Simulation summary

r²SCAN (VASP) gives substitutional As solute on the Ag site at a coherent (111) twin boundary in cubic metallic silver in Fm-3m (relative to the bulk site) (remark: not checked against measurements) an E_seg (hexagonal stacking, 0.0 Å from the fault midplane) of -0.023 eV, an E_site at d = 2.4 Å from the fault center (cubic layer) of -0.014 eV and an E_site at d = 4.8 Å from the fault center (cubic layer) of -0.001 eV.

PBEsol gives cobalt as a solute on the (111) face of cubic copper in Fm-3m (non-reconstructed (557) slab, (100)-type close-packed steps, terraces 12.4 Å across, Co line density 1/(7.6 Å) along the step, vs. Co substituted for an outermost-layer Cu atom at mid-terrace) (remark: not checked against measurements) a site energy for substitution of a step-edge Cu atom of 0.24 eV, a site energy of the solute embedded in the lower terrace in place of a top-layer copper atom at the step foot of -0.06 eV, an energy of the adatom site at the step, with the extra Cu atom at its bulk chemical potential of 0.68 eV and an energy of the terrace adatom site, with the extra Cu atom at its bulk chemical potential of 1.55 eV.